According to DFT-HSE06, the (100) tetragonal Zn2CuAg surface (I-4m2) (9.3 Å thick film) (remark: doubtful: it includes the strain energy of another functional's geometry) has a specific surface energy of 1.10 J m⁻².